Relaxed structures from a DFT study of Si on Hf's site near the interface of monoclinic HfO2(001) on amorphous SiO2

They can include metastable forms and reference structures, such as a clean host or a free molecule. Learned potentials proposed many of the starting structures, and made any amorphous part.

A periodic cell (Hf99O356Si79, charge -1, net moment 1 μB), relaxed in HSE06:
534
Lattice="11.5873 11.5557 0 -11.3424 11.5557 0 0 0 26.6217" pbc="T T T"
O 0.535 4.041 0.049
O -0.943 1.813 0.092
O 1.07 6.671 0.073
O 2.933 8.691 0.139
O 7.932 8.835 0.102
O -3.55 8.86 0.114
O -7.987 11.297 0.137
O 3.477 11.353 0.101
O -0.85 13.377 0.094
O 0.635 15.637 0.06
O 2.989 20.202 0.093
O 1.304 18.287 0.224
O 6.278 15.728 0.318
O -5.589 16.027 0.327
O -1.826 5.279 0.537
Si 4.611 5.682 0.483
O 0.602 9.233 0.51
O -8.568 13.814 0.471
O 2.904 13.879 0.511
O -1.729 16.861 0.549
O 0.702 20.862 0.523
Hf -5.756 11.35 0.644
O -3.882 11.758 0.592
O 7.556 11.812 0.649
O -5.994 7.035 0.735
O 5.487 6.977 0.74
Hf 5.639 11.408 0.722
Hf 3.691 18.351 0.929
Hf -1.415 8.992 0.95
Hf -1.356 20.573 0.977
Hf 0.777 2.238 1.237
Hf 0.901 13.776 1.221
Hf -3.699 4.499 1.251
Hf -3.597 16.051 1.315
Hf -2.22 12.32 1.381
Hf 9.225 12.35 1.401
Hf 4.85 14.768 1.391
Hf 0.202 5.63 1.547
Hf 2.422 10.036 1.544
Hf -6.703 14.581 1.481
Hf -9.076 10.08 1.579
Hf 0.244 17.138 1.594
O 3.709 4.948 1.655
Hf -4.627 7.997 1.678
Hf 6.806 8.019 1.701
O -3.141 14.179 1.707
O -10.144 11.87 1.787
O 1.312 11.882 1.773
O 8.436 14.248 1.813
O 3.739 16.487 1.765
O -5.645 9.725 1.877
O 5.86 9.738 1.908
O -0.832 7.344 2.001
O -0.723 18.913 2.014
O -1.358 10.692 2.392
O 10.118 10.697 2.397
O -5.941 12.89 2.375
O 5.62 13.05 2.369
O 0.929 3.782 2.529
O -3.727 6.175 2.462
O 1.032 15.326 2.547
O -3.626 17.755 2.457
O 3.389 19.887 2.572
O -0.641 1.757 2.741
O -2.845 8.663 2.724
O 8.597 8.673 2.715
O 3.918 11.032 2.735
O -0.552 13.316 2.723
O 3.219 8.535 2.754
O -7.668 10.918 2.847
O -5.234 15.497 2.767
O 6.431 15.592 2.834
O 1.599 6.257 2.913
O 1.762 17.817 2.852
O -1.147 5.114 3.223
O 1.14 9.738 3.249
O -7.894 14.384 3.18
O 3.667 14.423 3.224
O -1.028 16.667 3.231
O -3.217 12.115 3.262
O 8.275 12.129 3.295
O 1.339 21.282 3.278
O -5.589 7.579 3.482
O 5.881 7.584 3.495
Hf 0.339 11.55 3.626
Hf 2.588 4.675 3.706
Hf -1.953 6.963 3.702
Hf 4.8 9.348 3.748
Hf -11.141 11.56 3.655
Hf -4.161 13.887 3.651
Hf 7.264 13.857 3.687
Hf 2.743 16.18 3.696
Hf -1.856 18.523 3.711
Hf -6.636 9.341 3.756
Hf 4.096 12.617 4.019
Hf -0.613 3.384 4.141
Hf 1.783 7.964 4.125
Hf -2.798 10.308 4.082
Hf 8.653 10.311 4.103
Hf -7.387 12.585 4.052
Hf -5.029 17.215 4.15
Hf 1.879 19.482 4.139
Hf -5.147 5.698 4.175
Hf -0.469 14.903 4.155
O -9.421 12.331 4.431
O 2.063 12.347 4.41
O -2.609 3.051 4.512
O 4.318 5.365 4.48
O -4.818 10.034 4.452
O 6.664 10.045 4.472
O -2.459 14.557 4.52
O 4.444 16.951 4.49
O -0.253 7.573 4.579
O -0.127 19.111 4.579
O -0.934 10.572 5.048
O -5.483 12.906 5.021
O 5.986 12.877 5.04
O 1.307 3.663 5.092
O -3.25 5.938 5.121
O 10.539 10.56 5.051
O 1.437 15.204 5.107
O -3.12 17.485 5.11
O 3.669 8.232 5.234
O -7.827 8.263 5.166
O -0.315 1.477 5.342
O 4.364 10.728 5.348
O -0.178 13.034 5.34
O 2.083 6.076 5.438
O -2.52 8.397 5.382
O -7.082 10.736 5.364
O -4.718 15.349 5.355
O 6.727 15.341 5.392
O 2.193 17.644 5.428
O -2.393 19.944 5.372
O 1.365 9.002 5.916
O -3.188 11.319 5.911
O 8.282 11.308 5.936
O -7.756 13.622 5.888
O 3.72 13.615 5.905
O 1.481 20.533 5.927
O -0.963 4.393 5.961
O 5.968 6.575 6.033
O -0.838 15.949 5.953
O -5.507 6.611 6.05
Hf 1.584 1.748 6.281
Hf -2.98 4.065 6.343
Hf -0.611 8.632 6.33
Hf -5.172 10.972 6.286
Hf 6.279 10.964 6.286
Hf 1.725 13.291 6.278
Hf -2.849 15.619 6.332
Hf -0.495 20.182 6.343
Hf 3.941 6.368 6.377
Hf 4.057 17.918 6.378
Hf -8.361 9.664 6.748
Hf -1.436 11.983 6.696
Hf 10.026 11.984 6.71
Hf -6.02 14.314 6.695
Hf 5.441 14.31 6.715
Hf 0.775 5.08 6.788
Hf -3.759 7.359 6.785
Hf 3.112 9.651 6.756
Hf 0.899 16.624 6.787
Hf -3.648 18.903 6.777
O 4.378 4.534 7.146
O -4.747 9.136 7.106
O 6.711 9.122 7.104
O -9.324 11.459 7.051
O 2.146 11.452 7.053
O -2.363 13.802 7.138
O 9.094 13.8 7.138
O 4.494 16.096 7.149
O -0.143 6.87 7.245
O -0.024 18.417 7.241
O -0.588 10.291 7.645
O -5.134 12.615 7.649
O -0.464 21.842 7.647
O 1.647 3.363 7.711
O 6.331 12.612 7.662
O 1.775 14.915 7.716
O -2.891 5.665 7.772
O -7.466 7.967 7.77
O 4.004 7.954 7.802
O -2.768 17.215 7.763
O -6.678 10.525 7.936
O 4.79 10.52 7.936
O 0.104 1.297 7.953
O -2.109 8.2 8.039
O 0.228 12.849 7.951
O -4.32 15.185 7.977
O 7.148 15.188 7.996
O 2.575 17.476 8.046
O -1.986 19.753 8.034
O 2.454 5.916 8.05
O 2.004 9.299 8.514
O -2.525 11.639 8.508
O 8.952 11.644 8.525
O -7.067 13.983 8.521
O 4.403 13.99 8.541
O 2.131 20.864 8.512
O -0.31 4.715 8.623
O -0.188 16.265 8.618
O -4.801 7.04 8.681
O 6.665 7.033 8.675
Hf -5.795 8.813 8.936
Hf 5.672 8.807 8.94
Hf -10.377 11.12 8.875
Hf 1.089 11.116 8.87
Hf -3.43 13.431 8.889
Hf 8.033 13.433 8.899
Hf 3.33 4.207 8.965
Hf 3.447 15.765 8.971
Hf -1.229 6.521 9.067
Hf -1.109 18.071 9.062
Hf -6.64 12.158 9.276
Hf 4.828 12.155 9.283
Hf 0.16 2.902 9.372
Hf -4.362 5.212 9.43
Hf -2.085 9.842 9.35
Hf 9.379 9.838 9.354
Hf 0.284 14.45 9.367
Hf -4.24 16.761 9.422
Hf 2.497 7.553 9.458
Hf 2.614 19.114 9.451
O -4.07 9.537 9.732
O 7.397 9.535 9.735
O -8.635 11.814 9.671
O 2.833 11.81 9.672
O -1.826 2.444 9.873
O 0.531 7.104 9.932
O -1.704 13.992 9.87
O -6.243 16.449 9.863
O 5.22 16.452 9.865
O 0.651 18.662 9.924
O -0.21 10.135 10.203
O -4.757 12.401 10.247
O -0.087 21.691 10.203
O 2.021 3.183 10.305
O 6.711 12.4 10.256
O 2.143 14.737 10.307
O -2.504 5.382 10.4
O -7.041 7.74 10.392
O 4.432 7.739 10.406
O -2.382 16.931 10.389
O -6.324 10.23 10.515
O 5.143 10.23 10.516
O 0.591 12.549 10.549
O -4.006 14.848 10.521
O 7.459 14.851 10.532
O 0.467 0.995 10.55
O 2.839 5.601 10.639
O 2.956 17.157 10.636
O -1.768 7.913 10.738
O -1.648 19.466 10.736
O 2.113 8.837 11.113
O -2.495 10.959 11.134
O 8.971 10.952 11.141
O -7.024 13.185 11.062
O 4.442 13.179 11.068
O 2.232 20.392 11.11
O -0.211 3.875 11.256
O -0.09 15.429 11.251
O -4.749 6.127 11.522
Hf -9.019 12.769 11.523
Hf 2.447 12.764 11.523
O -4.622 17.678 11.518
Hf -2.247 3.632 11.583
Hf 4.715 5.927 11.623
Hf -4.401 10.458 11.599
Hf 7.065 10.457 11.603
Hf -2.125 15.184 11.575
Hf 4.835 17.482 11.622
Hf 0.117 8.252 11.712
Hf 0.239 19.805 11.709
Hf -0.709 11.534 11.829
Hf 10.757 11.534 11.83
Hf -5.212 13.758 11.784
Hf 6.253 13.757 11.791
Hf -7.613 9.468 11.896
Hf 3.854 9.467 11.9
Hf 1.557 4.595 12.028
Hf 1.677 16.146 12.024
O -8.44 11.145 12.347
Hf -3.05 7.034 12.383
O -3.933 8.764 12.381
O 7.529 8.761 12.384
O 3.025 11.143 12.353
Hf -2.929 18.587 12.383
O -6.329 15.414 12.488
O 5.134 15.413 12.492
O 1.465 6.874 12.576
O 1.585 18.426 12.571
O -0.451 9.84 12.713
O -0.323 21.393 12.711
O 2.544 2.893 12.847
O -1.708 13.203 12.798
O 9.759 13.204 12.8
O 2.663 14.445 12.844
O -4.143 12.231 12.875
O 7.326 12.23 12.879
O -7.462 7.711 13
O 4.007 7.713 13.007
O -3.728 14.629 13.032
O 7.738 14.629 13.039
O -2.113 4.944 13.09
O -6.008 10.507 13.086
O 5.458 10.507 13.089
O -1.992 16.499 13.08
O -0.978 7.071 13.183
O -10.654 12.204 13.157
O 0.806 12.203 13.16
O -0.856 18.625 13.182
O 3.292 5.391 13.27
O 3.411 16.944 13.269
Si -7.342 14.667 13.539
Si 4.118 14.663 13.539
Si 2.72 6.881 13.589
O -6.564 13.158 13.599
O 4.901 13.157 13.6
Si -3.098 13.263 13.638
Si 8.37 13.262 13.642
O 0.597 16.331 13.649
Si 2.839 18.434 13.585
O 0.476 4.779 13.654
Si -0.875 5.58 13.938
Si -0.755 17.131 13.931
Si -6.312 11.61 14.229
Si 5.152 11.61 14.232
O 1.6 9.816 14.272
O 1.723 21.367 14.269
O -3.393 6.929 14.367
O -3.266 18.476 14.369
Si -10.646 11.268 14.463
Si 0.817 11.272 14.469
O 2.309 7.4 15.069
O -0.68 11.004 15.082
O 10.781 11.004 15.063
O -7.545 11.057 15.072
O 3.922 11.06 15.079
O -7.434 15.084 15.052
O 4.008 15.065 15.055
O 2.424 18.95 15.064
O -3.153 13.241 15.262
O 8.316 13.241 15.267
O -5.211 11.805 15.384
O 6.256 11.808 15.383
O -1.052 5.374 15.54
Si 1.619 8.792 15.538
O -0.934 16.917 15.531
Si 1.738 20.342 15.535
O -2.494 9.092 15.588
O 8.967 9.09 15.58
O -9.84 11.945 15.719
O 1.628 11.955 15.719
Si -3.242 7.649 15.78
Si -3.11 19.197 15.781
O 0.077 8.63 15.964
Si -1.103 9.754 16.032
O 0.195 20.19 15.966
Si -0.986 21.314 16.018
Si -4.455 12.938 16.231
Si 7.008 12.944 16.229
Si -8.57 11.114 16.297
Si 2.894 11.124 16.304
O 6.776 7.835 16.432
O -4.699 7.86 16.424
O -5.349 14.287 16.45
O 6.115 14.295 16.438
Si -6.741 15.132 16.493
Si 4.719 15.135 16.487
O -9.003 9.584 16.675
O 2.459 9.594 16.68
O 4.772 5.147 16.808
O 4.884 16.712 16.772
O -2.456 6.856 16.986
O -2.308 18.417 16.985
Si -1.219 5.828 17.078
Si -1.081 17.375 17.069
O -1.207 10.287 17.537
O 10.247 10.313 17.514
O -7.83 14.509 17.498
O 3.647 14.521 17.514
O 0.129 6.561 17.586
O 4.569 7.707 17.648
O -7.942 11.864 17.568
O 3.52 11.877 17.574
O 0.283 18.089 17.566
O -6.888 7.704 17.669
O -4.127 12.324 17.689
O 7.327 12.332 17.69
Si -5.379 8.312 17.797
Si 6.078 8.313 17.786
Si 4.183 6.154 17.935
O -5.146 9.898 17.897
O 6.318 9.899 17.865
Si 4.326 17.699 17.933
O 2.603 6.005 18.11
O 2.75 17.545 18.144
O -1.446 4.657 18.219
O -1.314 16.205 18.21
Si -8.278 13.236 18.365
Si 3.197 13.247 18.38
O 1.492 1.698 18.696
Si -4.422 11.085 18.72
Si 7.031 11.081 18.706
O 1.627 13.272 18.719
Si 1.188 6.369 18.78
Si 1.322 17.91 18.779
Si -1.388 10.575 19.1
Si 10.062 10.58 19.079
O -4.805 7.685 19.19
O 6.633 7.702 19.195
O 5.115 17.201 19.248
O 4.931 5.688 19.286
O -2.988 10.693 19.38
O 8.465 10.686 19.365
O -0.593 11.927 19.456
O 10.855 11.927 19.457
O 1.319 7.714 19.641
O 1.436 19.264 19.631
Si -0.753 4.37 19.69
O 0.655 5.171 19.723
O -7.376 13.284 19.685
O 4.108 13.287 19.694
Si -0.632 15.92 19.687
O 0.773 16.725 19.728
Si 0.383 1.46 19.855
O -5.499 11.413 19.876
O 5.952 11.388 19.862
Si 0.515 13.017 19.873
O -0.6 20.939 19.936
O -0.441 2.827 20.002
O -0.713 9.389 19.975
O -0.321 14.381 20.019
Si -5.319 6.423 20.057
Si 6.118 6.444 20.065
O -4.078 5.448 20.331
O -3.992 17.004 20.306
Si 0.738 8.909 20.534
O -9.647 10.113 20.456
O 1.829 10.116 20.468
Si 0.845 20.465 20.505
Si 4.949 12.341 20.686
Si -6.527 12.353 20.683
O -1.671 4.855 20.931
O -1.569 16.423 20.908
O -10.154 12.545 21.201
O 1.315 12.542 21.219
O -6.013 6.818 21.474
O 5.465 6.841 21.503
O -7.662 11.542 21.545
O -5.536 13.305 21.513
O 5.965 13.265 21.517
Si -3.032 16.585 21.535
Si -3.136 5.001 21.563
Si -9.265 11.225 21.585
Si 2.211 11.223 21.603
O 3.813 11.541 21.55
O 5.354 15.748 21.978
O -6.129 15.776 22.03
O 0.601 8.457 22.082
O 7.875 15.133 22.143
O -3.606 15.171 22.145
O 0.673 20.026 22.056
Si -5.101 14.573 22.387
Si 6.372 14.552 22.377
Si 5.043 5.731 22.599
Si 5.146 17.25 22.558
O -3.065 17.786 22.644
O -3.173 6.165 22.706
O -9.746 10.595 23.019
O 1.758 10.587 23.038
O 3.649 17.367 23.088
O 3.563 5.896 23.173
Si 0.862 20.883 23.415
Si 0.822 9.29 23.458
O -5.482 5.837 23.847
O -5.246 14.004 23.907
O 6.182 14.036 23.906
O -5.318 17.414 23.875
O -0.576 21.372 23.938
Si -4.077 6.579 24.005
O -0.619 9.774 23.987
Si -3.93 18.212 23.965
O 7.101 8.21 24.234
O -4.327 8.145 24.251
O -1.174 12.223 24.316
O 10.258 12.258 24.326
O -0.123 2.951 24.406
O 1.68 4.806 24.397
O -0.108 14.53 24.417
O 1.821 16.227 24.369
O -3.136 10.373 24.479
O 8.272 10.429 24.495
Si 3.225 5.12 24.556
O 1.437 8.374 24.621
O -7.731 12.846 24.626
O 3.656 13 24.592
Si 3.33 16.728 24.552
O 1.443 19.964 24.606
O -0.826 5.426 24.75
O -7.276 15.315 24.746
Si -1.611 10.732 24.799
Si 9.801 10.77 24.797
O -0.641 17.043 24.776
Si -6.51 13.915 24.892
Si 4.931 13.995 24.909
O 4.265 15.455 24.922
Si 0.323 4.358 25.081
Si 0.445 15.902 25.075
Si -0.337 1.586 25.199
Si -0.24 13.153 25.204
O -3.355 5.97 25.323
Si -4.166 9.399 25.279
Si 7.263 9.439 25.303
O -3.176 17.632 25.263
O -5.511 10.192 25.649
O -10.197 12.535 25.63
O 5.941 10.221 25.738
O 1.263 12.639 25.68
O 3.564 17.785 25.689
O 3.661 5.975 25.836
Si -1.808 6.179 25.785
Si -1.662 17.764 25.795
O -1.424 7.702 25.989
Si -8.586 12.576 25.979
Si 2.899 12.663 25.991
O -1.183 19.266 26.025
Si 1.523 8.153 26.242
Si 1.488 19.766 26.206
O -1.467 10.756 26.416
O 9.967 10.756 26.411
O -6.048 13.443 26.392
O 5.334 13.405 26.379
